Computed values

compound & symmetry & functional & mean distance d$_{avg}$ of the 4 nearest atoms from the P site [Å] \\
\hline
InGa4AlP6 & Cm & PBEsol & 2.390 \\
β-zinc pyrophosphate & C2/m, No. 12 & PBE & 1.553 \\
O8 P2 Pb3 & C2, No. 5 & PBEsol & 1.557 \\
O1 P1 Ta1 & P2$_{1}$/c, No. 14 & PBE & 2.583 \\